{"compound": "Al(CH₃)(iPr-amd) adsorbed on Al-terminated Ni₂Al₃(101̄1)", "system": "iPr-amd: N,N'-diisopropylacetamidinate", "method": "rev-vdW-DF2", "shortest bond from adsorbate Al to surface Al [Å]": 2.54, "shortest bond from adsorbate C to surface Al [Å]": 2.07, "shortest bond from adsorbate N to surface Al [Å]": 2.02, "longest Al-C bond length within the adsorbate [Å]": 2.52, "longest C-C bond length within the adsorbate [Å]": 1.53, "Al-N bond length within the adsorbate [Å]": 1.98}
{"compound": "AlH(Me-amd) adsorbed on Al-terminated NiAl(100)", "system": "Me-amd: N,N'-dimethylacetamidinate", "method": "rev-vdW-DF2", "shortest bond from adsorbate Al to surface Al [Å]": 2.52, "shortest bond from adsorbate N to surface Al [Å]": 1.99, "shortest bond from adsorbate C to surface Al [Å]": 2.04, "Al-N bond length within the adsorbate [Å]": 1.97, "longest C-N bond length within the adsorbate [Å]": 1.56, "Al-C bond length within the adsorbate [Å]": 2.52}